According to rev-vdW-DF2, ZrSSe (space group P2₁/m, #11) has an energy relative to the P3m1 structure of 2.34 meV/atom.
At the PET-OMat-S (machine-learned potential) level, ordered MgS₀.₅Te₀.₅ (space group I4̄2d, #122) shows an energy relative to the P3m1 structure of -34.20 meV/atom.